r2SCAN+U predicts that the (100) facet of GeVO4 (space group #109) (remark: with the H2O split) has an Ead of H2O on a metal(loid) cation of -1.18 eV and an E_ads(H2O) − E_ads(NH3) on a metal or metalloid ion of 0.15 eV.

r²SCAN gives the (001) facet of orthorhombic perovskite strontium zirconium trioxide (space group #62) (remark: with the H2O split) an Ead of H2O on a metal(loid) cation of -1.96 eV.

r2SCAN+U gives the (101) surface of Li4Ni2Fe5O12 (space group P21) (remark: with the H2O split) an Ead of H2O on a metal(loid) cation of -0.90 eV and an E_ads(H2O) − E_ads(NH3) on a metal or metalloid ion of 0.06 eV.

r²SCAN gives the (100) facet of distrontium diborate (space group #14) (on: cation) an Ead of H2O on a metal(loid) cation of -1.10 eV, an Ead of NH3 on a metal(loid) cation of -0.77 eV and an E_ads(H2O) − E_ads(NH3) on a metal or metalloid ion of -0.34 eV.

r2SCAN+U predicts that the (120) surface of V4O7 (space group P-1) has an Ead of H2O on a metal(loid) cation of -1.59 eV, an Ead of CO on a metal(loid) cation of -1.01 eV and an E_ads(CO) − E_ads(H2O) on a metal or metalloid ion of 0.57 eV.

r²SCAN gives the (10-2) facet of Y3Si3O10F (space group #14) an Ead of H2O on a metal(loid) cation of -1.30 eV, an Ead of NH3 on a metal(loid) cation of -1.23 eV and an E_ads(H2O) − E_ads(NH3) on a metal or metalloid ion of -0.06 eV.

r2SCAN+U predicts that the (001) facet of stoiberite (Cu5V2O10) has an Ead of H2O on a metal(loid) cation of -0.62 eV, an Ead of NH3 on a metal(loid) cation of -1.03 eV and an E_ads(H2O) − E_ads(NH3) on a metal or metalloid ion of 0.42 eV.

r²SCAN gives the (001) surface of CeZr11O24 (space group Cm) (on: cation) (remark: with the H2O split) an Ead of H2O on a metal(loid) cation of -1.68 eV and an E_ads(H2O) − E_ads(NH3) on a metal or metalloid ion of -0.45 eV.

r²SCAN predicts that the (01-12) surface of Ba3SrTa2O9 (space group P-3m1) has an Ead of H2O on a metal(loid) cation of -1.08 eV, an Ead of NH3 on a metal(loid) cation of -0.95 eV and an E_ads(H2O) − E_ads(NH3) on a metal or metalloid ion of -0.13 eV.

r2SCAN+U predicts that the (001) facet of Ca2TaMoO6 (space group #14) (on: cation) (remark: with the H2O split) has an Ead of H2O on a metal(loid) cation of -1.79 eV and an E_ads(H2O) − E_ads(NH3) on a metal or metalloid ion of -0.42 eV.

r²SCAN predicts that the (100) facet of rock-salt baria (on: cation) (remark: with the H2O split) has an Ead of H2O on a metal(loid) cation of -1.56 eV.

r²SCAN gives the (01-11) facet of Ba3Sc2WO9 (space group #164) (on: cation) (remark: with the H2O split) an Ead of H2O on a metal(loid) cation of -1.56 eV and an E_ads(H2O) − E_ads(NH3) on a metal or metalloid ion of -0.52 eV.

r²SCAN gives the (001) facet of Ba3Sb2O6 (space group #2) an Ead of H2O on a metal(loid) cation of -0.65 eV, an Ead of CO on a metal(loid) cation of -0.17 eV and an E_ads(CO) − E_ads(H2O) on a metal or metalloid ion of 0.48 eV.

r²SCAN predicts that the (100) facet of ScGaO3 (space group #12) (on: cation) has an Ead of H2O on a metal(loid) cation of -0.71 eV, an Ead of NH3 on a metal(loid) cation of -0.75 eV and an E_ads(H2O) − E_ads(NH3) on a metal or metalloid ion of 0.04 eV.

r²SCAN gives the (0001) facet of strontium orthoborate (space group #167) an Ead of H2O on a metal(loid) cation of -0.84 eV, an Ead of CO on a metal(loid) cation of -0.25 eV and an E_ads(CO) − E_ads(H2O) on a metal or metalloid ion of 0.59 eV.

r²SCAN predicts that the (010) surface of Ag2HgSiO4 (space group Fmm2) has an Ead of H2O on a metal(loid) cation of -1.14 eV, an Ead of NH3 on a metal(loid) cation of -1.32 eV and an E_ads(H2O) − E_ads(NH3) on a metal or metalloid ion of 0.19 eV.

r2SCAN+U predicts that the (111) facet of Bi2CoTcO6 (space group #15) (on: cation) (remark: with the H2O split) has an Ead of H2O on a metal(loid) cation of -0.97 eV.

r²SCAN predicts that the (01-12) facet of CaHgO2 (space group #166) has an Ead of H2O on a metal(loid) cation of -0.72 eV, an Ead of NH3 on a metal(loid) cation of -0.59 eV and an E_ads(H2O) − E_ads(NH3) on a metal or metalloid ion of -0.13 eV.

r2SCAN+U predicts that the (001) facet of Ca6MoO8 (space group #225) (remark: with the H2O split) has an Ead of H2O on a metal(loid) cation of -1.02 eV and an E_ads(H2O) − E_ads(NH3) on a metal or metalloid ion of -0.32 eV.

r2SCAN+U gives the (100) surface of GdBiV2O8 (space group I-4m2) an Ead of H2O on a metal(loid) cation of -0.86 eV, an Ead of NH3 on a metal(loid) cation of -1.00 eV and an E_ads(H2O) − E_ads(NH3) on a metal or metalloid ion of 0.13 eV.

r²SCAN predicts that the (100) facet of tetragonal barium dioxide (space group #139) (on: cation) has an Ead of H2O on a metal(loid) cation of -1.03 eV, an Ead of NH3 on a metal(loid) cation of -0.72 eV and an E_ads(H2O) − E_ads(NH3) on a metal or metalloid ion of -0.31 eV.

r²SCAN predicts that the (001) surface of CoNbO4 (space group C2/m) has an Ead of H2O on a metal(loid) cation of -1.15 eV, an Ead of NH3 on a metal(loid) cation of -1.54 eV and an E_ads(H2O) − E_ads(NH3) on a metal or metalloid ion of 0.39 eV.

r2SCAN+U gives the (010) facet of LiMo2O4 (space group #74) (remark: with the H2O split) an Ead of H2O on a metal(loid) cation of -2.02 eV.

r2SCAN+U gives the (1-22) facet of Zr15VO32 (space group #1) (remark: with the H2O split) an Ead of H2O on a metal(loid) cation of -1.47 eV and an E_ads(CO) − E_ads(H2O) on a metal or metalloid ion of 1.01 eV.